crystal & space group & method & θ$_D$ from elastic constants [K] \\
\hline
AlCo$_2$Ta & P4/mmm & r²SCAN & 447.8 \\